Task: estimate the Boltzmann equation in r²SCAN+rVV10 result for CaAs2O6 (P-31m) (temperature: 300).
Answer: average lattice thermal conductivity at 300 K (r2SCAN+rVV10) 18.4 W/(m K), lattice thermal conductivity along the least conductive direction at 300 K (BTE, r2SCAN) 8.85 W/(m K), r2SCAN Boltzmann-transport lattice thermal conductivity anisotropy (highest/lowest direction) at 300 K 2.62, average phonon broadening relative to mode frequency at 300 K from the BTE with the r2SCAN functional 0.84 % and proportion of κ_L due to wave-like phonon tunnelling at 300 K (Boltzmann equation, r2SCAN) 1.73 %

Q: What does r²SCAN with independent particles and HSE06's gap, at long wavelengths give for Na4GaAlTa2O10 (No. 26) (gap: HSE06, wavelength: 1550, thickness: 500)?
A: The index of refraction n(λ → ∞) at the independent-particle level is 1.86 and the static birefringence Δn (IPA) is 0.007.

Task: estimate the Boltzmann equation in r²SCAN result for Be7SiN6 (No. 25) (temperature: 300).
Answer: orientationally averaged κ_lat at 300 K from r2SCAN 41.0 W/(m K), lattice thermal conductivity along the least conductive direction at 300 K (BTE, r2SCAN) 30.39 W/(m K), r2SCAN Boltzmann-transport lattice thermal conductivity anisotropy (highest/lowest direction) at 300 K 1.87, average phonon broadening relative to mode frequency at 300 K from the BTE with the r2SCAN functional 0.70 % and proportion of κ_L due to wave-like phonon tunnelling at 300 K (Boltzmann equation, r2SCAN) 1.30 %

Q: What does r2SCAN meta-GGA give for NaBi2Sb3O11 (No. 201)?
A: The bulk modulus is 125 GPa.

Q: What does r²SCAN+rVV10 give for AgAlSe2 (silver aluminum selenide) (No. 33)?
A: The net magnetic moment μ is 0.00 μ_B/atom.

Q: What does r2SCAN meta-GGA give for Mn2NTe (P4/nmm)?
A: The maximum local magnetic moment is 4.08 μB, the μ_0M_s is 0.29 T, the magnitude of the spin polarization at the Fermi level is 53 % and the ferromagnetic stabilization energy relative to the lowest competing magnetic order is -274 meV per magnetic atom.

Q: What does r2SCAN meta-GGA give for GaSi2PO2N4 (No. 4)?
A: The mean atomic volume is 12.1 Å^3/atom.

Task: estimate the r2SCAN meta-GGA result for MgCdSi2As4 (No. 82).
Answer: r²SCAN fraction of the positive part of CTE(300 K) compensated by modes with γ_i < 0 15 %, r2SCAN full-QHA average linear CTE at 300 K 5.6 ppm/K, highest linear thermal expansivity over all directions at 300 K from r2SCAN 8.8 ppm/K, lowest principal thermal expansivity at 300 K from r²SCAN -1.1 ppm/K and lowest axial thermal expansivity at 300 K from DFT with the r2SCAN functional -1.1 ppm/K

Task: estimate the r2SCAN meta-GGA result for the (11-24) surface plane of LuHfB4 (lutetium hafnium boride) (No. 191).
Answer: E_surf 2.92 J m-2

Q: What does r2SCAN meta-GGA give for ScIn(BO3)2 (No. 148)?
A: The high-frequency dielectric constant ε_∞ (r2SCAN) is 3.54.

Task: estimate the r2SCAN meta-GGA result for the (20-21) surface plane of Ru2B (ruthenium boride) (No. 194).
Answer: work function φ 4.91 eV

Q: What does r²SCAN+rVV10 give for LiBiSnTe3 (lithium bismuth tin telluride) (No. 44)?
A: The formation energy per atom is -0.48 eV atom⁻¹.